Crystal, Space group, Theory, Result
trigonal Bi2Ti3ZrP2, #156, PET-MAD-S 1.6 (machine-learned potential), lowest optical phonon at the zone centre (negative if imaginary) 73.01 cm⁻¹
orthorhombic GaAg7, #69, MACE-MPA-0 (machine-learned potential), formation energy -0.02 eV per atom